DFT results

HSE06-D3(BJ)//r2SCAN+rVV10 run on dehydrated surface of amorphous SiO₂ bearing strained, exposed Si centers and 1.4 free OH groups per square nanometer, Mo(CO)6 adsorbed, 1.45 nm² surface unit cell (remark: not checked against measurements; one patch of a glass that a learned potential made; the slab has a lower form) finished: molecular adsorption energy (negative if bound) = -0.78 eV